First-principles data

| Compound | Symmetry | Case | Functional | Result |
|---|---|---|---|---|
| Sb2Te3 | #166 | start: HSE06 | G0W0 from HSE06 with spin-orbit coupling | margin of the class by G0W0 0.06 eV; inversion energy by G0W0 (negative if inverted) -0.06 eV |
| In4Bi3Sb | #215 | start: HSE06 | G0W0 from HSE06 with spin-orbit coupling | margin of the class by G0W0 1.51 eV; inversion energy by G0W0 (negative if inverted) -1.51 eV; lasting inversion energy by G0W0 -1.51 eV |